First-principles data

orthorhombic Mg1 Mn1 S1 Se1 [Pmm2, No. 25] / DFT-PBE (remark: not the ground state) / density 3.247 g/cm³ / mean distance to the nearest neighbour 2.476 Å / lattice constant a 4.105 Å / lattice constant b 4.120 Å / lattice constant c 5.754 Å / mean distance from the Mn site to its 4 nearest neighbours 2.492 Å
hexagonal Ge6 Mn3 V3 Y1 [P6mm, No. 183] / AM05 (remark: doubtful: it includes the strain energy of another functional's geometry) / energy of formation -0.43 eV/atom
CsAu3O2 [P-3m1], -2.25% biaxial strain in the (10-10) plane / GW (G₀W₀@PBE) / calculated band gap 3.26 eV
orthorhombic ordered W0.25Mo0.75Te2 [Pmm2, No. 25], +1.6% biaxial strain in the (010) plane / DFT (LDA) / calculated smallest direct gap 0.861 eV
monoclinic F3 Ga4 N3 [C2, No. 5] / SevenNet-0 (machine-learned potential) / energy of formation -1.08 eV/atom
CdZnSn2O6 [R3], +1.12% shear strain between [1-100] and [0001] / DFT-PBEsol / mean distance to the nearest neighbour 2.059 Å / shortest distance from Zn to its first shell of neighbours 2.046 Å / longest distance from Zn to its first shell of neighbours 2.316 Å
rock-salt vanadium nitride / TPSS (remark: without LO-TO splitting) / top optical phonon 417 cm-1
tetragonal Ca1 P2 Pd2 [I4/mmm, No. 139] / PET-OMat-S (machine-learned potential) / volume 17.0 Å³/atom